Simulation summary

DFT (PBEsol) predicts that antisite disorder in Cu2Al3 [P-3m1] (long-range order parameter 0.00, where 1 is ordered and 0 random) (remark: the lattice partly rebuilt itself on relaxing; a cell changed shape, which a film might not allow; not fully relaxed) has a typical nearest-neighbor distance d(Cu–Cu) of 2.50 Å, a typical interatomic distance from copper to the closest aluminum atom of 2.45 Å and a typical nearest-neighbor distance d(Al–Al) of 2.66 Å.